Computed values

* bare TiN(100), reaction C4H7O2* → C3H7* + CO2 at a full inhibitor layer of butanoic acid (bound by nPrCOOH → C4H7O2* + ½ H2; 5.6 per nm²), 1.78 nm² cell: RPBE//r2SCAN+rVV10 (remark: r2SCAN+rVV10 missed its lab check on layers' densities and losses) reaction energy with products adsorbed 2.82 eV, reaction energy including product desorption 1.92 eV, product desorption energy -0.90 eV
* clean Mo(110) surface, reaction MoO2Cl2 → MoO2Cl* + Cl* at a full inhibitor layer of benzenethiol (bound by PhSH → C6H5S* + ½ H2; 2.0 per nm²), less one molecule per cell,, 1.54 nm² cell, gas at 10 Pa: transition-state theory on r2SCAN+rVV10 (remark: not checked against measurements; an upper limit; with estimated vibrations) log10 of the reaction probability at 400 °C 0.0
* clean Ru(0001) surface, reaction NiCp2 → C10H9Ni* + H* (by C-H scission; NiCp2 = bis(cyclopentadienyl)nickel) at a full inhibitor layer of (dimethylamino)trimethylsilane (bound by SiMe3(NMe2) → SiC5H14N* + ½ H2; 1.9 per nm²), 1.57 nm² cell, gas at 10 Pa: transition-state theory on optB88-vdW//r2SCAN+rVV10 (remark: not checked against measurements; from a constrained structure, not a true saddle; the inhibitors move aside, over an unknown barrier; the top may be a constrained point on the way into the layer; with estimated vibrations) k_B T² d ln k/dT for the reaction from the adsorbed state at 250 °C 0.57 eV, log10 of the first-order rate constant for reaction of the adsorbed species, in s⁻¹, at 250 °C 6.6, log10 k_r (reverse reaction, k_r in s⁻¹) at 250 °C 3.0, log10 of the reaction probability at 250 °C -5.3
* W(110), with half a layer of O in threefold hollows (2×1), reaction [C6H6N]* + HfCl4 → Cl* + [C6H6N]HfCl3* at a full inhibitor layer of aniline (bound by aniline → C6H6N* + ½ H2; 3.5 per nm²), less one molecule per cell,, 1.70 nm² cell, gas at 10 Pa: transition-state theory on r2SCAN+rVV10 (remark: not checked against measurements; from a constrained structure, not a true saddle; other bonds change too; with estimated vibrations) log10 k_r (reverse reaction, k_r in s⁻¹) at 250 °C 1.1
* clean Cu(111) surface, reaction Ru(tmm)(CO)3 → Ru(tmm)(CO)2* + CO* (Ru(tmm)(CO)3 = tricarbonyl(trimethylenemethane)ruthenium) at a full inhibitor layer of benzotriazole (bound by benzotriazole → C6H4N3* + ½ H2; 4.7 per nm²), 1.48 nm² cell, gas at 10 Pa: transition-state theory on rev-vdW-DF2//r2SCAN+rVV10 (remark: not checked against measurements; a surface atom is drawn up, over an unknown barrier; from a constrained structure, not a true saddle; the final products' energy is unknown; with estimated vibrations) log10 of the net turnover frequency in s⁻¹ at 150 °C, neglecting competing reactions -32.5, log10 of the net turnover frequency in s⁻¹ at 250 °C, neglecting competing reactions -26.5, log10 of the net turnover frequency in s⁻¹ at 350 °C, neglecting competing reactions -22.4
* clean Pt(111) surface, reaction Ru(acac)3 → Ru(acac)2* + acac* (Ru(acac)3 = tris(acetylacetonato)ruthenium), 1.67 nm² cell: RPBE//r2SCAN+rVV10 (remark: r2SCAN+rVV10 missed its lab check on barriers; a higher saddle may lie on the way; its electronic state is in doubt; the adsorbed molecule has a nearly broken bond; the saddle may be that of another motion) E_a from the adsorbed state 1.01 eV
* a-HfO2 slab with 6.7 surface OH per nm², HfCl4 adsorbed on a full inhibitor layer of 1,2,4-triazole (bound by triazole + OH* → C2H2N3* + H2O; 4.2 per nm²), less one molecule per cell,, 1.19 nm² cell: HSE06-D3(BJ)//r2SCAN+rVV10 (remark: not checked against measurements; one patch of a glass that a learned potential made; the adsorbed precursor has a lower state, perhaps behind a barrier) adsorption energy for molecular (undissociated) adsorption, negative if favourable -1.53 eV
* a-Al2O3 slab with 7.2 surface OH per nm², reaction O-H* + MoO2Cl2 → O-MoO2Cl* + HCl at a full inhibitor layer of (dimethylamino)dimethyl(3,3,3-trifluoropropyl)silane (bound by SiMe2(C2H4CF3)(NMe2) + H* → SiC5H10F3* + C2H7N; 1.8 per nm²), less one molecule per cell,, 1.11 nm² cell, gas at 10 Pa: transition-state theory on optB88-vdW//r2SCAN+rVV10 (remark: not checked against measurements; one patch of a glass that a learned potential made; the slab has a lower form; with estimated vibrations) k_B T² d ln k/dT for the reaction from the adsorbed state at 400 °C 0.82 eV, log10 of the first-order rate constant for reaction of the adsorbed species, in s⁻¹, at 400 °C 7.1, log10 k_r (reverse reaction, k_r in s⁻¹) at 400 °C 10.8, log10 of the reaction probability at 400 °C -0.1
* hydroxylated monoclinic ZrO2(-111), with 4.5 bridging OH per nm², carrying the product of O-H* + Ru(dmpd)2 → O-Ru(dmpd)* + Hdmpd, reaction Ru(dmpd)* + H2 → RuH* + Hdmpd, 1.33 nm² cell, gas at 10 Pa: transition-state theory on rev-vdW-DF2//r2SCAN+rVV10 (remark: not checked against measurements; includes a rearrangement of the surface; the precursor's own reaction is doubtful; with estimated vibrations) log10 of the first-order rate constant for reaction of the adsorbed species, in s⁻¹, at 250 °C 6.9
* amorphous SiO2 with a methylated surface, used as a model of SiOCH, having 2.8 Si-CH3 and 1.4 OH per square nanometer, reaction O-H* + Ir(MeCp)(chd) → O-Ir(chd)* + MeCpH (Ir(MeCp)(chd) = (1,3-cyclohexadiene)(methylcyclopentadienyl)iridium), 1.45 nm² cell: r2SCAN+rVV10 (remark: one patch of a glass that a learned potential made; the slab may have a lower form) newly formed Ir-O bond length in the product 1.92 Å
* amorphous MoO3 with an OH density of 4.1 nm⁻², as a model of native Mo oxide, tetrakis(dimethylamido)hafnium adsorbed on a full inhibitor layer of butylphosphonic acid (bound by BuPO3H2 + OH* → PC4H10O3* + H2O; 3.4 per nm²), less one molecule per cell,, 1.46 nm² cell: transition-state theory on optB88-vdW//r2SCAN+rVV10 (remark: not checked against measurements; its electronic state is in doubt; may be too low, as electrons probably enter the slab's coarsely sampled conduction band; one patch of a glass that a learned potential made; the reference layer relaxed to a lower form; with estimated vibrations) Arrhenius activation energy E_a,des for desorption of the intact molecule, T = 250 °C 1.96 eV, log10 of the rate coefficient for molecular desorption in s⁻¹ at 150 °C -2.9, log10 of the rate coefficient for molecular desorption in s⁻¹ at 250 °C 1.6, log10 of the rate coefficient for molecular desorption in s⁻¹ at 350 °C 4.6
* (2×1)-reconstructed Si(100) with each dimer capped by one NH2 and one H (NH2 groups all on the same side of the row), reaction Si-H* + RuCp2 → Si-Ru(C5H5)* + CpH (RuCp2 = bis(cyclopentadienyl)ruthenium), 1.18 nm² cell, gas at 10 Pa: transition-state theory on HSE06-D3(BJ)//r2SCAN+rVV10 (remark: r2SCAN+rVV10 missed its lab check on sticking probabilities) log10 of the net turnover frequency in s⁻¹ at 150 °C, neglecting competing reactions -19.2, log10 of the net turnover frequency in s⁻¹ at 250 °C, neglecting competing reactions -15.3, log10 of the net turnover frequency in s⁻¹ at 350 °C, neglecting competing reactions -12.7, log10 of the net turnover frequency in s⁻¹ at 450 °C, neglecting competing reactions -10.8
* clean Rh(111) surface, reaction [C4H9S]* + MoCl5 → Cl* + [C4H9S]MoCl4 at a full inhibitor layer of butanethiol (bound by BuSH → C4H9S* + ½ H2; 7.0 per nm²), less one molecule per cell,, 0.99 nm² cell, gas at 10 Pa: transition-state theory on r2SCAN+rVV10 (remark: not checked against measurements; a higher saddle may lie on the way; a lower path may exist; each molecule is taken to wait as the bound ion; from a constrained structure, not a true saddle; r2SCAN+rVV10's magnetism here may be an artefact; the adsorbed precursor is ionized, so this holds only at about one per cell; the reference layer relaxed to a lower form; the true top may be higher; with estimated vibrations) log10 of the frequency factor for reaction of the adsorbed molecule in s⁻¹ at 400 °C 11.6, log10 of the first-order rate constant for reaction of the adsorbed species, in s⁻¹, at 400 °C -14.1
* amorphous Ta2O5 with 4.7 OH per nm², (1,3-cyclohexadiene)(p-cymene)ruthenium adsorbed, 1.27 nm² cell: transition-state theory on HSE06-D3(BJ)//r2SCAN+rVV10 (remark: not checked against measurements; one patch of a glass that a learned potential made; the slab has a lower form) Arrhenius activation energy E_a,des for desorption of the intact molecule, T = 250 °C 1.59 eV, log10 of the rate coefficient for molecular desorption in s⁻¹ at 150 °C 0.1, log10 of the rate coefficient for molecular desorption in s⁻¹ at 250 °C 3.7, log10 of the rate coefficient for molecular desorption in s⁻¹ at 350 °C 6.2, log10 of the rate coefficient for molecular desorption in s⁻¹ at 450 °C 7.9